DFT results

Task: estimate the HSE12 result for Lu3ScGe4 in Cm, no. 8 ((010) in-plane biaxial strain of +2%).
Answer: calculated VBM–CBM gap 0.00 eV

Q: What does TASK give for ordered Sn0.2Ge0.8 in R-3m, no. 166?
A: The mean density of states in a window of roughly ±0.2 eV centred on EF is 0.076 states/eV per atom.

Task: estimate the DFT-PBEsol result for ordered In0.2Ga0.8P0.2Sb0.8 in I-4, no. 82.
Answer: C33 84.91 GPa, C44 39.54 GPa, VRH Poisson's ratio 0.258, empirically estimated Vickers hardness 4.748 GPa, polycrystalline longitudinal elastic wave velocity vl 4.191 km s⁻¹ and speed of sound (shear waves, polycrystal) 2.395 km s⁻¹

Task: estimate the HSE06+D3 result for AsGaO3 in P4mm, no. 99.
Answer: volume 11.5 Å³/atom

As measured, UO3 (phase not stated) has a band gap of 2.3 eV.
Task: estimate the DFT-PBEsol result for high-pressure UO3.
Answer: calculated VBM–CBM gap 1.97 eV

Task: estimate the HSEsol result for Ta5Pb in Cmmm, no. 65 (remark: without LO-TO splitting).
Answer: top zone-centre optical mode 196 1/cm

Q: What does LDA (VWN) give for NiAs-type NbS (under 7.5 GPa pressure)?
A: The mean density of states in a window of roughly ±0.2 eV centred on EF is 0.656 states/eV per atom and the average band velocity magnitude at EF is 5.225 10⁵ m/s.

Task: estimate the DFT (r2SCAN) result for Sr3Ta2HfO9 in P-3m1, no. 164.
Answer: C33 274.3 GPa, C44 120.1 GPa, VRH Poisson's ratio 0.300, polycrystalline longitudinal elastic wave velocity vl 6.269 km s⁻¹, speed of sound (shear waves, polycrystal) 3.349 km s⁻¹ and Debye temperature from elastic wave velocities 469.2 K

Task: estimate the DFT (LDA) result for Rb2N2F in C2/m, no. 12 (using the K2N2F cell parameters).
Answer: calculated VBM–CBM gap 0.00 eV

Task: estimate the DFT (r2SCAN) result for BeMg3Te4 in P-4m2.
Answer: volumetric mass density 4.000 g cm⁻³, average nearest-neighbour interatomic distance 2.687 Å, lattice parameter a 4.378 Å, c-axis lattice parameter 12.83 Å and mean distance d_avg of the 4 nearest atoms from the Mg site 2.774 Å

Task: estimate the PBEsol+U result for BaPbMnO4 in I4mm, no. 107.
Answer: magnetization M 0.00 μB per atom

Q: What does DFT (LDA) give for NbPt2Ni in I4/mmm (on the lattice of HfPt2Ni)?
A: The magnetization M is 0.00 μB per atom.